Simulation summary

r²SCAN gives AlIrTcTa (F-43m) a Fermi-level DOS including spin-orbit effects of 0.03 per eV per atom.